According to DFT-r2SCAN, WTa$_{5}$N$_{3}$ in Cm, monoclinic has a V/N of 13 Å^3/atom.

According to DFT-r2SCAN, PbCdCs$_{2}$Br$_{6}$ in P4/mmm, tetragonal (+3% biaxial strain in the (100) plane) has a cell parameter along the c axis of 11.68 Å, a crystallographic density D$_{x}$ of 4.417 g/cm³, a mean nearest-neighbor separation of 3.063 Å, a shortest Cd–X distance (X in the first shell) of 2.731 Å, a d$_{max}$ from Cd to its first coordination shell of 2.987 Å and an ε$_{zz}$ (z normal to the (100) plane) of -1.111 %.